Computed values

[r²SCAN] amorphous InGaZnO4 (cooled at 3 K/ps), O atom (bonded to 2 In, 1 Ga and 1 Zn at 1.89 to 2.43 Å), defect-free, quenched sample 5 (remark: such values missed their lab check; a learned potential made the glass): NQCC C_Q for ¹⁷O = 3.11 MHz, ηQ = 0.30